InO4V-V, -1% biaxial strain in the (100) plane; PBEsol; me* 2.49 mₑ
AuSr2Zn3 (space group Imm2); r2SCAN; density of electronic states g(E) within roughly 0.2 eV on either side of the Fermi level 0.628 states/eV per atom